First-principles data

* La in place of Hf paired with a vacancy of O at the 180° domain wall on (010) in polar orthorhombic (Pca21) Hf0.5Zr0.5O2, with the tetragonal pattern reversed and the polar layers in register, which is locally Pbca, cations ordered in planes that alternate along c, charge +1, defect at (0, 0, 0) and (-0.25, -0.25, -0.25) of the non-polar parent's cell, 3-fold O site, one defect per 53 Å² of wall, wall moving with oxygen crossing the cation plane: PBEsol on r2SCAN+rVV10 geometries (remark: not checked against measurements) domain-wall propagation barrier in the absence of the defect, at equal wall area 0.729 eV
* wurtzite AlN with Mg replacing Al at the 180° domain wall on (21-30), an IDB* with a kink every 2½ cells, whose step moves those kinks, charge -1, one defect per 123 Å² of wall: r2SCAN on r2SCAN+rVV10 geometries (remark: not checked against measurements) domain-wall propagation barrier in the absence of the defect, at equal wall area 1.519 eV
* La substituting for Zr paired with an O vacancy at the 180° domain wall on (010) in polar orthorhombic (Pca2₁) ZrO2, with the tetragonal pattern kept and the polar layers in register, charge +1, defect at (0, 0, 0) and (-0.25, -0.25, 0.25) of the non-polar parent's cell, 3-fold O site, one defect per 54 Å² of wall, wall moving with oxygen staying in its cation tetrahedron: PBEsol on r2SCAN+rVV10 geometries (remark: not checked against measurements) domain-wall propagation barrier in the absence of the defect, at equal wall area 0.098 eV
* lanthanum on the hafnium sublattice at the 90-degree head-to-tail (011) domain wall in Pca21-phase HfO2, a twin that exchanges b and c, by the operation (a,c,b), charge -1, defect at (0.5, 0.5, 0) of the non-polar parent's cell, one defect per 74 Å² of wall, wall moving with oxygen staying in its cation tetrahedron: PBEsol on r2SCAN+rVV10 geometries (remark: not checked against measurements) domain-wall propagation barrier in the absence of the defect, at equal wall area 0.079 eV
* Y substituting for Hf paired with an O vacancy at the 180° domain wall on (010) in polar orthorhombic (Pca2₁) Hf0.5Zr0.5O2, with the tetragonal pattern kept and the polar layers in register, cations ordered in planes that alternate along c, charge +1, defect at (0, 0, 0) and (-0.25, -0.25, -0.25) of the non-polar parent's cell, 3-fold O site, one defect per 53 Å² of wall, wall moving with oxygen staying in its cation tetrahedron: HSE06 on r2SCAN+rVV10 geometries (remark: not checked against measurements) domain-wall propagation barrier in the absence of the defect, at equal wall area 0.145 eV
* V_O at the 180° (010) domain wall in orthorhombic Pca2_1 Hf0.5Zr0.5O2, with the tetragonal pattern reversed and the polar layers in register, which is locally Pbca, cations ordered in planes that alternate along c, charge +2, defect at (0.25, 0.75, 0.25) of the non-polar parent's cell, 3-fold O site, one defect per 53 Å² of wall, wall moving with oxygen crossing the cation plane: HSE06 on r2SCAN+rVV10 geometries (remark: not checked against measurements) domain-wall propagation barrier in the absence of the defect, at equal wall area 0.849 eV
* ferroelectric Pca21 HfO2 with the Al_Hf–V_O pair at a head-to-tail 90° (011) domain wall, a twin that exchanges b and c, by the operation (a,c,b), charge +1, defect at (0, 0, 0) and (0.25, -0.25, -0.25) of the non-polar parent's cell, 3-fold O site, one defect per 74 Å² of wall, wall moving with oxygen staying in its cation tetrahedron: r2SCAN+rVV10 (remark: not checked against measurements) domain-wall propagation barrier in the absence of the defect, at equal wall area 0.069 eV
* wurtzite AlN, 180° DW, (21-30) wall plane, V_N at the wall, an IDB* with a kink every 2½ cells, whose step moves those kinks, at +4% biaxial strain across the polar axis, charge +1, one defect per 83 Å² of wall: r2SCAN on r2SCAN+rVV10 geometries (remark: not checked against measurements) domain-wall propagation barrier in the absence of the defect, at equal wall area 0.678 eV
* aluminum substituted on the hafnium site at the 180° domain wall on (110) in ferroelectric Pca2_1 Hf0.5Zr0.5O2, with the tetragonal pattern reversed and the polar layers in register, cations ordered in planes that alternate along c, charge -1, defect at (0.5, 0.5, 0) of the non-polar parent's cell, one defect per 74 Å² of wall, wall moving with oxygen crossing the cation plane: r2SCAN on r2SCAN+rVV10 geometries (remark: not checked against measurements; depends on the cell's width) domain-wall propagation barrier in the absence of the defect, at equal wall area 0.262 eV
* substitutional N on the O site at the 180° domain wall lying in the (100) plane of tetragonal PbTiO3, with a and b clamped to SrTiO3, charge -1, defect at (0.5, 0.5, 0) of the non-polar parent's cell, one defect per 65 Å² of wall, wall moving held flat: LDA on r2SCAN+rVV10 geometries (remark: not checked against measurements; may not be converged with the cell's length) domain-wall propagation barrier in the absence of the defect, at equal wall area 0.360 eV
* tantalum substituted on the hafnium site at the 180° domain wall on (100) in ferroelectric Pca2_1 HfO2, with the tetragonal pattern kept and the polar layers in register, charge +1, defect at (0, 0, 0) of the non-polar parent's cell, one defect per 51 Å² of wall, wall moving with oxygen staying in its cation tetrahedron: r2SCAN+rVV10 (remark: not checked against measurements; depends on the cell's width) domain-wall propagation barrier in the absence of the defect, at equal wall area 0.308 eV
* H in place of N at the 180° domain wall on (10-10) in wurtzite AlN, the zigzag inversion boundary IDB*, charge +2, one defect per 93 Å² of wall, wall moving held flat: r2SCAN on r2SCAN+rVV10 geometries (remark: not checked against measurements) domain-wall propagation barrier in the absence of the defect, at equal wall area 3.110 eV
* proton bound to O at the 180° domain wall on (11-20) in R3c LiNbO3, the Y wall, charge +1, defect at (0.625, 0.875, 0.25) of the non-polar parent's rhombohedral cell, one defect per 82 Å² of wall: r2SCAN+rVV10 (remark: not checked against measurements) domain-wall propagation barrier in the absence of the defect, at equal wall area 0.212 eV
* nitrogen on the oxygen sublattice at the 90-degree head-to-tail (011) domain wall in Pca21-phase HfO2, a twin that exchanges b and c, by the operation (a,c,b), charge -1, defect at (0.25, 0.75, 0.25) of the non-polar parent's cell, O site 3-fold in one domain and 4-fold in the other, one defect per 74 Å² of wall, wall moving with oxygen staying in its cation tetrahedron: PBEsol on r2SCAN+rVV10 geometries (remark: not checked against measurements) domain-wall propagation barrier in the absence of the defect, at equal wall area 0.079 eV
* Si in place of Hf at the 180° domain wall on (010) in polar orthorhombic (Pca21) HfO2, with the tetragonal pattern reversed and the polar layers in register, which is locally Pbca, at +1% biaxial strain across the polar axis, charge 0, defect at (0, 0, 0) of the non-polar parent's cell, one defect per 53 Å² of wall, wall moving with oxygen crossing the cation plane: r2SCAN on r2SCAN+rVV10 geometries (remark: not checked against measurements) domain-wall propagation barrier in the absence of the defect, at equal wall area 0.898 eV
* F in place of O at the 180° domain wall on (010) in polar orthorhombic (Pca21) HfO2, with the tetragonal pattern kept and the polar layers in register, charge +1, defect at (0.25, 0.75, 0.25) of the non-polar parent's cell, 3-fold O site, one defect per 53 Å² of wall, wall moving with oxygen staying in its cation tetrahedron: HSE06 on r2SCAN+rVV10 geometries (remark: not checked against measurements) domain-wall propagation barrier in the absence of the defect, at equal wall area 0.254 eV
* Y substituting for Al paired with O substituting for N at the 180° domain wall on (10-10) in wurtzite AlN, the zigzag inversion boundary IDB*, charge +1, defect at (0.333, 0.667, 0) and (-0.333, 0.333, 0) of the non-polar parent's cell, one defect per 93 Å² of wall, wall moving held flat: r2SCAN on r2SCAN+rVV10 geometries (remark: not checked against measurements) domain-wall propagation barrier in the absence of the defect, at equal wall area 3.110 eV
* Sc substituting for Al paired with O substituting for N at the 180° domain wall on (10-10) in wurtzite AlN, the zigzag inversion boundary IDB*, charge +1, defect at (0.333, 0.667, 0) and (0.333, 0.667, 0.5) of the non-polar parent's cell, one defect per 93 Å² of wall, wall moving held flat: r2SCAN on r2SCAN+rVV10 geometries (remark: not checked against measurements) domain-wall propagation barrier in the absence of the defect, at equal wall area 3.110 eV
* V_O at the 180° (010) domain wall in orthorhombic Pca2_1 HfO2, with the tetragonal pattern kept and the polar layers in register, charge +1, defect at (0.25, 0.75, 0.25) of the non-polar parent's cell, 3-fold O site, one defect per 53 Å² of wall, wall moving with oxygen staying in its cation tetrahedron: HSE06 on r2SCAN+rVV10 geometries (remark: not checked against measurements) domain-wall propagation barrier in the absence of the defect, at equal wall area 0.254 eV
* Sc_Al–V_N pair at the 180° (11-20) DW in wurtzite-phase AlN, the armchair inversion boundary, charge +1, defect at (0.333, 0.667, 0) and (-0.333, 0.333, 0) of the non-polar parent's cell, one defect per 107 Å² of wall, wall moving held flat: HSE06 on r2SCAN+rVV10 geometries (remark: not checked against measurements) domain-wall propagation barrier in the absence of the defect, at equal wall area 2.017 eV
* germanium substituted on the zirconium site at the 180° domain wall on (010) in ferroelectric Pca2_1 ZrO2, with the tetragonal pattern kept and the polar layers in register, charge 0, defect at (0, 0, 0) of the non-polar parent's cell, one defect per 54 Å² of wall, wall moving with oxygen staying in its cation tetrahedron: r2SCAN+rVV10 (remark: not checked against measurements) domain-wall propagation barrier in the absence of the defect, at equal wall area 0.096 eV
* Y in place of Zr paired with a vacancy of O at the 180° domain wall on (100) in polar orthorhombic (Pca21) ZrO2, with the tetragonal pattern reversed and the polar layers in register, charge +1, defect at (0, 0, 0) and (0.25, -0.25, -0.25) of the non-polar parent's cell, 3-fold O site, one defect per 51 Å² of wall, wall moving with oxygen crossing the cation plane: PBEsol on r2SCAN+rVV10 geometries (remark: not checked against measurements) domain-wall propagation barrier in the absence of the defect, at equal wall area 0.086 eV
* Fe in place of Li at the 180° domain wall on (11-20) in R3c LiNbO3, the Y wall, charge +2, defect at (0.25, 0.25, 0.25) of the non-polar parent's rhombohedral cell, one defect per 82 Å² of wall: LDA on r2SCAN+rVV10 geometries (remark: not checked against measurements) domain-wall propagation barrier in the absence of the defect, at equal wall area 0.142 eV
* Mg in place of Li at the 180° domain wall on (11-20) in R3c LiNbO3, the Y wall, charge +1, defect at (0.25, 0.25, 0.25) of the non-polar parent's rhombohedral cell, one defect per 82 Å² of wall: LDA on r2SCAN+rVV10 geometries (remark: not checked against measurements) domain-wall propagation barrier in the absence of the defect, at equal wall area 0.141 eV
* Y substituting for Hf paired with an O vacancy at the 180° domain wall on (100) in polar orthorhombic (Pca2₁) HfO2, with the tetragonal pattern kept and the polar layers in register, charge +1, defect at (0, 0, 0) and (0.25, -0.25, 0.25) of the non-polar parent's cell, 3-fold O site, one defect per 51 Å² of wall, wall moving with oxygen staying in its cation tetrahedron: LDA on r2SCAN+rVV10 geometries (remark: not checked against measurements; depends on the cell's width) domain-wall propagation barrier in the absence of the defect, at equal wall area 0.316 eV
* defect associate of a vacant Ga site and O replacing N at the 180° (21-30) domain boundary in wurtzite-type GaN, an IDB* with a kink every 2½ cells, whose step moves those kinks, charge -2, defect at (0.333, 0.667, 0) and (-0.333, 0.333, 0) of the non-polar parent's cell, one defect per 87 Å² of wall: r2SCAN on r2SCAN+rVV10 geometries (remark: not checked against measurements) domain-wall propagation barrier in the absence of the defect, at equal wall area 1.135 eV
* wurtzite AlN with O replacing N at the 180° domain wall on (10-10), the zigzag inversion boundary IDB*, at +2% biaxial strain across the polar axis, charge +1, one defect per 93 Å² of wall, wall moving held flat: PBEsol on r2SCAN+rVV10 geometries (remark: not checked against measurements) domain-wall propagation barrier in the absence of the defect, at equal wall area 2.288 eV
* silicon substituted on the hafnium site at the 180° domain wall on (010) in ferroelectric Pca2_1 Hf0.5Zr0.5O2, with the tetragonal pattern kept and the polar layers in register, cations ordered in planes that alternate along c, charge 0, defect at (0, 0, 0) of the non-polar parent's cell, one defect per 53 Å² of wall, wall moving with oxygen staying in its cation tetrahedron: r2SCAN+rVV10 (remark: not checked against measurements) domain-wall propagation barrier in the absence of the defect, at equal wall area 0.141 eV
* wurtzite AlN with Be replacing Al at the 180° domain wall on (10-10), the zigzag inversion boundary IDB*, charge -1, one defect per 93 Å² of wall, wall moving held flat: HSE06 on r2SCAN+rVV10 geometries (remark: not checked against measurements) domain-wall propagation barrier in the absence of the defect, at equal wall area 3.071 eV
* K-doped tetragonal PbTiO3 (K on the Pb site at a head-to-tail 90° (101) domain wall), charge -1, defect at (0, 0, 0) of the non-polar parent's cell, one defect per 89 Å² of wall: r2SCAN on r2SCAN+rVV10 geometries (remark: not checked against measurements; a lower bound) domain-wall propagation barrier in the absence of the defect, at equal wall area 0.047 eV
* tungsten substituted on the hafnium site at the 180° domain wall on (010) in ferroelectric Pca2_1 HfO2, with the tetragonal pattern kept and the polar layers in register, charge +2, defect at (0, 0, 0) of the non-polar parent's cell, one defect per 53 Å² of wall, wall moving with oxygen staying in its cation tetrahedron: HSE06 on r2SCAN+rVV10 geometries (remark: not checked against measurements) domain-wall propagation barrier in the absence of the defect, at equal wall area 0.254 eV
* Si in place of Al at the 180° domain wall on (21-30) in wurtzite AlN, an IDB* with a kink every 2½ cells, whose step moves those kinks, charge +1, one defect per 123 Å² of wall: r2SCAN on r2SCAN+rVV10 geometries (remark: not checked against measurements) domain-wall propagation barrier in the absence of the defect, at equal wall area 1.519 eV